First-principles data

isolated slab with 2 metal-atom layers built from bulk P42/nmc HfO₂ in the (101) orientation, indexed on a 3.6 × 3.6 × 5.2 Å cell, bare; r²SCAN+rVV10 (remark: not checked against measurements); effective coordination number in cation layer 1 (counted from the surface, mean of both faces): 6.5